DFT results

HSE06-D3(BJ)//r2SCAN+rVV10 gives the reaction O-H* + O-SiF3* → (O)2SiF2* + HF (later ligand exchange; following O-H* + SiF4 → O-SiF3* + HF; the grafted Si is bonded to one O of the surface) on amorphous SiO2 with 4.1 OH per nm² (1.45 nm² cell) (remark: r2SCAN+rVV10 missed its lab check on barriers; a higher saddle may lie on the way; one patch of a glass that a learned potential made) a reaction barrier of 0.97 eV and a reverse activation energy from the adsorbed products of 0.57 eV.